Simulation summary

RPBE run on Ir_3/NH-TiN(111) (full NH layer on the next N sites), most favorable adsorption geometry found, cluster unreacted with the surface (remark: the same calculation in r2SCAN+rVV10 missed its lab check; rests on an intact structure that is metastable against reacting with the surface; an idealized termination) finished: binding energy per atom against isolated adatoms (positive if bound) = 0.87 eV, energy to detach one atom as an isolated adatom = 1.37 eV, energy per atom relative to the bulk metal = 3.29 eV, binding energy per atom against free atoms (positive if bound) = 3.24 eV